Calculated properties

At the r²SCAN level, Ga incorporated on the Cd sublattice in SnCd2O4 (space group Pbam, No. 55) (1 in 8) shows a lattice parameter along the a axis of 5.503 angstrom, a unit-cell parameter b of 10.05 angstrom, a lattice parameter c of 3.203 angstrom, an average distance from the impurity site to the 6 nearest atoms of 2.176 angstrom and a lattice volume change on a per-atom basis of -0.240 %.

According to GGA-PBEsol, an AlPt3Fe2(010) slab (space group Cmmm, No. 65) (17.5 Å film) has an E_surf of 2.15 J/m^2.

According to SOGGA, Sn incorporated on the Al sublattice in AlZn2AgLa4 (space group R-3m, No. 166) (1 in 4) has a DOS within ~0.4 eV of E_F of 0.973 states/eV per atom.

According to r²SCAN, the neutral Zr vacancy in ZrBaP2 (space group R-3m, No. 166) (28-atom cell) has an average outward breathing displacement of the defect's nearest neighbours of 0.141 angstrom and a displacement d_max of the most displaced host atom of 0.184 angstrom.